crystal & space group & case & method & remark & d_min(Ar–Ar) [Å] & closest Ar···Ta contact [Å] & d_min(Ta–Ta) [Å] \\
\hline
Ta & Im-3m & randomly placed Ar atoms on Ta sites, 6.0 per 100 lattice sites & PBEsol & many defects may have changed form on relaxing & 2.61 & 2.51 & 2.61 \\